Computed values

Task: estimate the r²SCAN result for epsilon-VO(PO4) [Cc].
Answer: mass density 3.29 g/cm3, decomposition energy ΔEd (compound minus competing phases) -72 meV/atom and cohesive energy of the solid 5.61 eV per atom

Q: What does r²SCAN give for Pd₃Ba₄Si₂P₃ [R3, #146]?
A: The mass density is 5.81 g/cm3, the decomposition energy ΔEd (compound minus competing phases) is 98 meV/atom, the cohesive energy of the solid is 4.25 eV per atom and the D(EF) is 0.30 per eV per atom.

Task: estimate the r²SCAN result for BePt₂Sr₂ [Immm, #71].
Answer: mass density 8.56 g/cm3, decomposition energy ΔEd (compound minus competing phases) 83 meV/atom, cohesive energy of the solid 4.48 eV per atom and D(EF) 0.49 per eV per atom

Q: What does r²SCAN give for LiNiSb [R-3m]?
A: The mass density is 5.61 g/cm3, the cohesive energy of the solid is 3.19 eV per atom and the D(EF) is 0.432 per eV per atom.

Q: What does r²SCAN give for Mg₆SbPN₂ [P4/mmm, #123]?
A: The mass density is 3.53 g/cm3 and the cohesive energy of the solid is 3.38 eV per atom.

Q: What does r²SCAN+rVV10 give for ilmenite-type MnNiO₃?
A: The mass density is 5.83 g/cm3, the decomposition energy ΔEd (compound minus competing phases) is -59 meV/atom and the cohesive energy of the solid is 5.19 eV per atom.

Task: estimate the PBEsol result for Hf₂BaN₃ [I4/mmm, #139].
Answer: mass density 9.56 g/cm3 and D(EF) 0.51 per eV per atom

Q: What does r²SCAN+rVV10 give for WNbK₃O₇ [Pnnm, #58]?
A: The mass density is 5.00 g/cm3, the decomposition energy ΔEd (compound minus competing phases) is 21 meV/atom and the cohesive energy of the solid is 5.71 eV per atom.

Task: estimate the r²SCAN result for Nb3ReOs2 [P-3m1].
Answer: mass density 14.57 g/cm3, decomposition energy ΔEd (compound minus competing phases) 41 meV/atom, cohesive energy of the solid 7.43 eV per atom and D(EF) 0.78 per eV per atom

Task: estimate the r²SCAN result for CaSiP₂ [I4̄2d, #122].
Answer: mass density 2.49 g/cm3, decomposition energy ΔEd (compound minus competing phases) 27 meV/atom and cohesive energy of the solid 4.18 eV per atom

Q: What does r²SCAN give for Ra2P [Pnma]?
A: The mass density is 5.07 g/cm3, the decomposition energy ΔEd (compound minus competing phases) is 30 meV/atom, the cohesive energy of the solid is 2.97 eV per atom and the D(EF) is 0.55 per eV per atom.

Q: What does r²SCAN give for Al₂YbGe₂ [P3̄m1, #164]?
A: The mass density is 5.94 g/cm3, the decomposition energy ΔEd (compound minus competing phases) is -97 meV/atom, the cohesive energy of the solid is 3.89 eV per atom and the D(EF) is 0.35 per eV per atom.